Calculated properties

SiCl3CH3* dissociation into CH3* and SiCl3* on Ru(0001); harmonic transition-state theory on RPBE//rev-vdW-DF2 (remark: further bonds break past the saddle; the reactant is unbound in this method, so this means little); log10 of the forward rate constant in s⁻¹ at 200 °C 3.5; log10 of the forward rate constant in s⁻¹ at 300 °C 4.9; log10 of the forward rate constant in s⁻¹ at 400 °C 6.0